Computed values

Q: What does hybrid DFT (HSE06) give for a Mg atom occupying a Hf lattice site (MgHf) in HfO$_2$ [No. 29] (M$_{tot}$ = 1 μ_B at q = +1, M$_{tot}$ = 0 μ_B at q = 0, metastable state at q = 0) (remark: the same atoms are lower as another defect; such values missed their lab check)?
A: The effective vibrational energy ħΩ of the charge +1 state along the +1/0 configuration coordinate is 29 meV, the E$_{rel}$ (q = 0, from the q = +1 geometry) is 1.43 eV, the Huang–Rhys factor in charge state 0, starting from the geometry of charge state +1 is 37, the effective vibrational energy ħΩ of the charge 0 state along the +1/0 configuration coordinate is 34 meV and the 0 K emission peak width (FWHM) for capture of a CBM electron by the +1 charge state is 0.57 eV.